Computed values

A two-dimensional structure of SbTeBr in P3m1 (5 layers) was studied in rVV10 (remark: doubtful), where its work function equals 6.52 eV.
Within HISS, the (100) face of IrF$_4$ in Fdd2 (9.4 Å film) is found to have a net magnetic moment of 0.40 μB per atom.
The (010) face of K$_2$HOBr in P2$_1$/m (8.4 Å film) was studied in LDA, where its electron affinity equals 1.90 eV.
Within r2SCAN, TiAuIn$_2$ in P4/mmm is found to have a density of states within about 0.4 eV of the Fermi level of 0.523 states/eV per atom.
Within SOGGA11, the point defect Cr$_\text{V}$ in tetragonal zircon BiVO$_4$ (1 in 6) is found to have a net spin moment of the cell of 1 μB and a largest spin moment on one atom of 0.805 μB.
Within r2SCAN, the point defect Zn$_\text{Al}$ (site 1 of 2) in ordered In$_{0.75}$Al$_{0.25}$As in Pm (1 in 4) (remark: doubtful) is found to have a substitution energy of 1.08 eV.
RbAlS$_2$ in C2/c was studied in PBEsol, where its transverse speed of sound in a polycrystal equals 1.832 km/s and its elastic Debye temperature equals 200.9 K.
Within BEEF-vdW, Sr$_2$Zn$_6$Ga$_3$ in P$\bar{6}$2m (remark: doubtful: it includes the strain energy of another functional's geometry) is found to have a formation energy of -0.25 eV per atom.
Within vdW-DF, LaIrZn in P31m is found to have a density of states within about 0.4 eV of the Fermi level of 0.496 states/eV per atom.
AgPd$_5$Al in P1 was studied in r2SCAN, where its density equals 10.52 g/cm³, its mean distance to the nearest neighbour equals 2.701 Å, its lattice constant a equals 4.752 Å, its lattice constant b equals 4.791 Å, its lattice constant c equals 4.843 Å and its mean distance from Ag to its 12 nearest neighbours equals 2.785 Å.
A sheet of TaSn3S2Se6 in P2/m (1 layer) was studied in r²SCAN+D3(BJ)+SOC, where its density of states within about 0.2 eV of the Fermi level equals 0.146 states/eV per atom.
Within r²SCAN+rVV10, Ni2Br3Cl in P1 is found to have a density of 4.775 g/cm³, a mean distance to the nearest neighbour of 2.266 Å, a mean distance from Cl to its 2 nearest neighbours of 2.202 Å and a mean distance from Br to its 2 nearest neighbours of 2.335 Å.
A two-dimensional structure of SbSeCl in C2/m (4 layers) was studied in HSE06+D3, where its calculated band gap equals 1.62 eV.
Within MVS, the point defect Sn$_\text{Ga}$ in CsGaS$_3$ in P2$_1$/c (1 in 8) is found to have a net spin moment of the cell of 1.05 μB and a largest spin moment on one atom of 0.185 μB.
TiSiC2 in P-4m2 was studied in PBEsol, where its calculated smallest direct gap equals 0.219 eV.
Within PBEsol, the point defect Zn$_\text{Ag}$ (site 3 of 4) in ordered AgTe$_{0.5}$S$_{0.5}$ in P1 (1 in 16) is found to have a lattice constant a of 5.996 Å, a lattice constant b of 6.170 Å, a lattice constant c of 6.049 Å, a mean distance from the doped site to its nearest neighbour of 2.235 Å and a change in volume per atom of 1.481 %.
Within LDA, the point defect V$_\text{Fe}$[0] in LaFe$_3$B$_4$O$_{12}$ in R32 (40-atom cell) (remark: not the ground state) is found to have a net spin moment of the cell of 22 μB and a largest spin moment on one atom of 4.076 μB.
double perovskite Ca$_2$AlNbO$_6$ was studied in HISS, where its calculated smallest direct gap equals 6.037 eV.
Pt3Cu16Au2Zn3 in P1 (close pair) was studied in HSE06 (remark: doubtful: it includes the strain energy of another functional's geometry), where its interaction energy of the pair (negative for attraction) equals 0.090 eV.
Within r²SCAN+rVV10, the point defect Se$_\text{Pt}$[0] in a sheet of MnPt$_2$Se$_6$ (27-atom cell) is found to have a net spin moment of the cell of 9 μB and a largest spin moment on one atom of 3.370 μB.
Within r2SCAN, the (110) face of LaAu$_2$ in Imma (3.9 Å film) is found to have a surface energy of 1.04 J/m².
The point defect P$_\text{Si}$ (site 2 of 6) in GeSi$_3$C$_3$Sn in P3m1 (16.7% P) was studied in PBEsol, where its density of states within about 0.4 eV of the Fermi level equals 0.180 states/eV per atom.
Within PBEsol+DMFT, VB in P2$_1$/m is found to have a largest lasting moment of a d shell in the paramagnet of 0.097 μB, a largest instantaneous moment of a d shell of 1.764 μB and a mass enhancement of the quasiparticles of 1.179.
Within SevenNet-l3i5 (machine-learned potential), W$_2$Al in P$\bar{3}$m1 is found to have a volume of 15.8 Å³ per atom.